When Si replacing Al (Si_{Al}) (site 2 of 3) in MnAl6 in Cmcm (4.17% Si substitution) is calculated with HSEsol, the DOS within ~0.4 eV of EF is 0.221 states/eV per atom.

When a neutral Ir vacancy (site 1 of 2) in La8Ir5Ni in I-4 (28-atom cell) is calculated with DFT (PBEsol), the DOS within ~0.4 eV of EF is 0.631 states/eV per atom.